Calculated properties

[Cr(H₂O)₆]^3+ + C₂H₆O₇P₂^2- = [Cr(C₂H₆O₇P₂)(H₂O)₄]^+ + 2 H₂O (aqueous), ligand, in any protonation state: 1-hydroxyethane-1,1-diphosphonate by ωB97M-V/SMD//B3LYP-D4 with 12 explicit outer waters (remark: this method missed its lab check; the method's mean absolute error on like measurements is 1.8 log units) → log K for binding at 25 °C 9.9, standard Gibbs energy of reaction (ΔrG°) at 25 °C -56.4 kJ/mol
reaction [TeCl₄(H₂O)₂] + Cl⁻ ⇌ [TeCl₅]⁻ + 2 H₂O in aqueous solution by r2SCAN-D4/SMD//B3LYP-D4 with 12 explicit outer waters (remark: the same calculation in ωB97M-V/SMD missed its lab check; the method's mean absolute error on like measurements is 1.9 log units) → log K for binding at 25 °C -1.3